Calculated properties

GaHg₂CuTeS₃ (P1, no. 1)
functional: GAM
E_mix (ref. CuHg₂GaTe₄ and CuHg₂GaS₄, both I4̄): 21.52 meV per atom

GaHg₂CuTe₂S₂ (P1, no. 1)
functional: LDA
E_mix (ref. CuHg₂GaTe₄ and CuHg₂GaS₄, both I4̄): 20.03 meV per atom

GaHg₂CuTe₃S (P1, no. 1)
functional: GAM
E_mix (ref. CuHg₂GaTe₄ and CuHg₂GaS₄, both I4̄): 16.00 meV per atom